compound & space group & case & functional & remark & result \\
\hline
amorphous InGaZnO_x (In/Ga/Zn molar ratio 1/4/1) & - & In atom (bonded to 6 O; 2.63 Å from the defect) at interstitial H (charge +1; as a hydroxyl; nearest metals Zn at 2.5 Å, Ga at 2.6 Å, In at 2.6 Å, Ga at 2.8 Å and Ga at 2.8 Å) & HSE06 on r²SCAN geometries & such values missed their lab check, which had only other elements; a learned potential made the glass; includes a lasting rearrangement of the glass & quadrupole coupling C_Q of ¹¹⁵In 379 MHz \\
adsorbate-free Cu(110) surface & - & ordered monolayer of the amine C4H11N (R-NH2 → RNH2*, R = butyl), 5.58 molecules per nm², 1 per cell & rev-vdW-DF2 & this kind of calculation missed its lab check; such changes were mostly too negative; a thicker slab binds a little more weakly & change in work function on coating -2.70 eV \\
(001)-oriented silicon (2×1 surface, bare apart from the active site) & - & band of the symmetric Si-H stretch of SiH2 bonded to two Ge (one mode per cell) at the reacting site before the step SiH2* → SiH* + H* (bridging neighbouring atoms of two dimers in one row (Ge and Ge)), 2.4 nm² cell & PBEsol & - & harmonic wavenumber 2083 cm-1 \\
diamond-cubic Ge & Fd-3m & Ru on Ge's site, at the measured lattice, charge -1, spin 1/2, about C3v symmetry, nucleus: Ru with 4 Ge at 2.34 to 2.37 Å, part of the defect and with the most spin & HSE06 & transition-metal guests' couplings missed their lab check; sensitive to the k-mesh; rough, as it's sensitive to the k-mesh; the orbital term is left out, and may be large & principal ¹⁰¹Ru hyperfine value (smallest in size) -34.6 MHz; principal ¹⁰¹Ru hyperfine value (middle in size) 39.4 MHz; principal ¹⁰¹Ru hyperfine value (largest in size) 39.4 MHz; core-polarization part of the isotropic ¹⁰¹Ru hyperfine coupling 7.97 MHz \\
RhSi & Pnma, orthorhombic & unsupported (001) film with a thickness of 1.28 nm, made, 16 atomic layers, both faces Si-terminated and cut 0.93 Å above the next Rh layer, 300 K, current along [100] & PBEsol + non-self-consistent spin-orbit coupling on rescaled r²SCAN geometries & not checked against measurements & ballistic conductance per width 2.88 G₀/nm; ballistic conductance per cross-sectional area 0.175 ×10¹⁵ S/m²; ratio to the bulk's ballistic conductance per area 1.49; ratio to the bulk's conductivity (at the same constant relaxation time) 1.56 \\
MgO & Fm-3m & vanadium (V, which isn't a vacancy) on Mg's site, net spin 1 μB at charge +2 and 2 μB at charge +1 & HSE06 & such values missed their lab check & emission width at 0 K (electron capture at charge +2) 0.76 eV \\
O-site F dopant in amorphous InGaZnO (In/Ga/Zn = 3/1/2) & - & at an O site originally bonded to In at 2.09 Å, In at 2.10 Å, In at 2.15 Å & HSE06 (relaxed in HSE06) & a learned potential made the glass; not checked against measurements; one site in one model & Fermi level, counted upwards from the conduction band minimum, at which the ion takes two electrons and parts into a neutral O vacancy and a distant ion (charge +1) 0.75 eV \\
amorphous In-Ga-Zn oxide (In:Ga:Zn = 10:1:1) & - & O atom (neighbours In at 2.05 Å (which has 4 O), In at 2.11 Å (5 O), In at 2.23 Å (5 O); 2.37 Å from the defect) at an O vacancy holding one H (charge -1; as H on metal; the missing O was bonded to 4 In; nearest metals In at 1.7 Å, In at 1.9 Å, In at 2.6 Å, In at 2.6 Å and In at 4.0 Å) & r²SCAN ΔSCF & not checked against measurements; a learned potential made the glass; it may ionize in a larger cell; metals trap two of the electrons, and in HSE06 such forms are almost never as stable as charge +1; without the cell's charged background, about 0.2 eV higher per unit of positive charge & core-level O 1s binding-energy shift (relative to its element's mean in the defect-free film) 0.02 eV \\
hydroxylated monoclinic HfO$_2$(001), with 7.6 bridging OH per nm² & - & reaction O-H* + (O)2GaMe* → (O)3Ga* + CH4 (later ligand exchange; following O-H* + GaMe3 → O-GaMe2* + CH4 and then O-H* + O-GaMe2* → (O)2GaMe* + CH4; the grafted Ga is bonded to three O of the surface), 1.06 nm² cell & r²SCAN+rVV10 & may be largely strain & zero-point correction to the reaction energy (to the separated products) -0.05 eV \\
amorphous Ta3N5 & - & one He atom, at one cell's lowest site, centred 2.6 Å from the nearest atom of the undisturbed glass, closest contact He to N 2.61 Å, at rest & r²SCAN+rVV10 & a learned potential made the glass & Bader charge of He -0.03 e; largest displacement of an atom of the glass 0.02 Å; strain energy of the glass 0.00 eV \\
rutile SnO2 & P42/mnm & Al on Sn's site next to Ta on Sn's site, charge +1, spin 1/2, about Cs symmetry & r²SCAN on HSE06 geometries & - & net spin on all the Al atoms -0.01 electrons; net spin on all the O atoms 1.03 electrons; net spin on all the Sn atoms -0.02 electrons; net spin on all the Ta atoms 0.00 electrons \\
atomic H adsorbed on Ni-terminated δ-Ni2Si(100) (axes b < a < c) precovered with 5.7 I per nm² & - & 1.05 nm² cell & rev-vdW-DF2 & - & shortest bond from adsorbate H to surface Ni 1.61 Å \\
sp²-bonded a-BN with one extra Ir atom & - & charge 0, mean over cells & HSE06 on r²SCAN geometries & not checked against measurements; the glass is a bond-switching model; the guest binds to a flaw of the glass in some cells; the glass settles at the lowest site, which raises the barrier; a lower path may be missing & barrier to migrate 10 Å from its lowest site 2.91 eV \\
zinc-blende GaP & F-43m & S on P's site next to a vacancy of Ga, in its lowest form at each charge & HSE06 & the spin is unsure; not checked against measurements & transition level above valence band (0/-1) 0.55 eV; pressure coefficient of the transition level's height above the valence band (0/-1) -11 meV/GPa; pressure coefficient of the transition level's depth below the conduction band (0/-1) -9 meV/GPa \\
missing In atom near the HfO$_2$/InAs(001) interface, In-terminated on the InAs side & - & 3.5 Å into the InAs from interface 2, the lower cation-terminated (001) face of InAs against HfO2, at a site bonded to 4 As & HSE06 & one site in one model; not converged with the cell's size; this method missed its lab check & effective correlation energy U (charge -1) 0.78 eV \\
W(001)/orthorhombic Hf$_{0.5}$Zr$_{0.5}$O$_2$/W(001) stack & - & O atom (bonded to 1 Hf at 1.98 Å and 1 Zr at 1.99 Å with an angle of 153°; 2.8 Å from the defect's centre; 4.2 Å into the orthorhombic Hf0.5Zr0.5O2 from the electrode's outer plane that the polarization points away from) at N on O's site (1.8 Å into the orthorhombic Hf0.5Zr0.5O2 from the electrode's outer plane that the polarization points away from) in a stack & LAK ΔSCF on r²SCAN geometries & atoms' shifts narrowly missed their lab check; one small model of the interface & core-level O 1s binding-energy shift (relative to the same atom without the defect) 0.35 eV \\